Simulation summary

compound & space group & system & functional & V/N [A^3/atom] \\
\hline
BaAg2CuF8 & I-4 & at 15 GPa & MACE-MPA-0 (machine-learned potential) & 12.4 \\